Q: What does RPBE//r²SCAN+rVV10 give for the etch step (*Ge)(*GeH)2GeH + H2O(g) + H2O(g) → (*GeH)2GeH(OH) + *GeH + H2O(g) (H2O breaking the Ge-Ge back bond, with a second H2O as the proton's relay) on Ge(110) with a single hydrogen atom chemisorbed on each first-layer germanium atom (1.36 nm² cell) (remark: not checked against measurements)?
A: The co-adsorption energy of both molecules before reaction (negative if bound) is -0.09 eV, the reaction energy (from the separated reactants to the separated products) is 0.80 eV, the reaction energy (from the separated reactants to the separated products, at the best site found) is 0.69 eV, the reaction energy (from the separated reactants to the adsorbed products, before desorption) is 1.15 eV and the desorption energy of the gaseous product is -0.36 eV.

Q: What does rev-vdW-DF2 give for the reaction HCOO* → CO2* + H* on Rh(111) precovered with 6.0 CO per nm² (1.01 nm² cell) (remark: not checked against measurements)?
A: The reaction energy (each species adsorbed separately) is 0.07 eV.

Q: What does HSE06 hybrid DFT give for interstitial H in the near-interface region of a pseudomorphic Al<sub>0.5</sub>Ga<sub>0.5</sub>N/GaN(0001) heterostructure (5.3 Å into the GaN from interface 1, the Ga face, (0001), of GaN against Al0.5Ga0.5N, bonded to 1 N at charge +1, bonded to 3 Ga at charge -1) (remark: one site in one model; one charge is only metastable; this method missed its lab check; includes rebonding)?
A: The vertical level above valence band of GaN (charge 0 to +1) is 0.03 eV, the relaxation energy after the vertical transition (charge 0 to +1) is 3.76 eV and the mass-weighted displacement ΔQ between the charge states (+1/0) is 7.4 amu^½ Å.

Task: estimate the LAK on r²SCAN geometries result for an O atom (neighbours Ga at 1.84 Å (which has 4 O), In at 2.08 Å (5 O), In at 2.23 Å (6 O); 3.3 Å from the defect) at an O vacancy holding one H (charge 0; as H on metal; the missing O was bonded to 2 In, 1 Ga and 1 Zn; nearest metals Zn at 1.9 Å, Ga at 2.0 Å, In at 2.1 Å, In at 2.2 Å and Ga at 3.7 Å) in amorphous multicomponent oxide with In, Ga and Zn cations in a mole ratio of 3:1:2 (remark: not checked against measurements; a learned potential made the glass; it may ionize in a larger cell; this form is never the stable one in HSE06).
Answer: isotropic ¹⁷O hyperfine coupling -56.4 MHz, principal ¹⁷O hyperfine value (smallest in size) -49.6 MHz, principal ¹⁷O hyperfine value (middle in size) -49.8 MHz and principal ¹⁷O hyperfine value (largest in size) -69.6 MHz

Q: What does r2SCAN meta-GGA give for ZnO (space group P6_3mc) doped with 8.8×10²⁰ cm⁻³ of Sn replacing 2.08% of the Zn atoms (periodic array of neutral dopants, at the undoped r2SCAN lattice, site symmetry 3m) (remark: not checked against measurements)?
A: The mean nearest-neighbor distance of Sn is 2.133 Å, the shortest nearest-neighbor distance of Sn is 2.118 Å, the longest nearest-neighbor distance of Sn is 2.177 Å, the displacement of Sn from the lattice site is 0.07 Å and the mean nearest-neighbor distance of the replaced atom in the undoped host is 1.973 Å.

Task: estimate the rev-vdW-DF2 result for RuO(EtCp) adsorbed on Ru(10-11) (remark: this method missed its lab check).
Answer: formation energy (against Ru(s), CH4(g), H2O(g) and H2(g)) 5.00 eV

Task: estimate the r2SCAN meta-GGA result for (Zn, Ti)-codoped w-AlN with Zn on 16.7% and Ti on 16.7% of cation sites ((0001) film at +3% biaxial strain, one quasi-random Al32Zn8Ti8N48 cell, single domain) (remark: not checked against measurements).
Answer: piezoelectric constant e33 2.48 C/m², piezoelectric constant e31 -0.28 C/m², piezoelectric constant e15 -0.04 C/m² and piezoelectric constant e31,f of a clamped film -1.59 C/m²

Q: What does r²SCAN ΔSCF on r²SCAN+rVV10 geometries give for a Sn atom (bonded to 4 N, and to 2 O of the surface) of intact adsorbed Sn(NMe2)4 on Mo(110), with half a layer of O in threefold hollows (2×1) (coverage 0.89 per nm²) (remark: its lab check passed, but had no case like this; its calibration, in a metal, may not carry over)?
A: The core-level Sn 3d5/2 binding energy (from the Fermi level, calibrated to one measured line) is 486.20 eV.

Q: What does r²SCAN+rVV10 give for layered hexagonal phase of Al<sub>0.67</sub>Sc<sub>0.33</sub>N with a lanthanum cation fraction of 16.7%, constrained to stay flat (clamped to the wurtzite phase's (0001) plane at +3% biaxial strain, one quasi-random Al24Sc16La8N48 cell) (remark: not checked against measurements)?
A: The energy relative to the wurtzite film is 143.1 meV per formula unit.

Task: estimate the LAK on r²SCAN geometries result for an In atom (bonded to 6 O; to 5 O without the defect; 2.94 Å from the defect) at an O vacancy holding two H (charge +2; as one H on metal and a hydroxyl; the missing O was bonded to 3 In and 1 Zn; nearest metals In at 1.9 Å, In at 2.3 Å, Zn at 2.6 Å, In at 2.8 Å and In at 3.4 Å) in amorphous multicomponent oxide with In, Ga and Zn cations in a mole ratio of 10:1:1 (remark: such values missed their lab check, which had only other elements; a learned potential made the glass).
Answer: quadrupole coupling C_Q of ¹¹⁵In -216 MHz

Q: What does r²SCAN+rVV10 give for (Li, P)-codoped w-AlN with Li on 8.33% and P on 8.33% of cation sites (stress-free, one quasi-random Al40Li4P4N48 cell)?
A: The volume per cation site is 20.62 Å³, the c/a ratio is 1.597 and the mean internal parameter u is 0.3854.

Task: estimate the RPBE//rev-vdW-DF2 result for the reaction Ir(cod)Cp(g) + 26 H2O(g) → Ir(s) + 13 CO2(g) + 69/2 H2(g) (cod: 1,5-cyclooctadiene) (remark: this method missed its lab check, putting depositions too far uphill).
Answer: electronic reaction energy 10.06 eV, reaction free energy with each gas at 1 bar (200 °C) -6.68 eV, reaction free energy with each gas at 1 bar (300 °C) -8.90 eV and reaction free energy with each gas at 1 bar (400 °C) -11.21 eV